r²SCAN predicts that amorphous ZrO2–La2O3–TiO2 (69.7 mol% ZrO2, 12.4 mol% La2O3, 18 mol% TiO2) (remark: a learned potential made the glass) has a dielectric constant κ (static) of 25.5.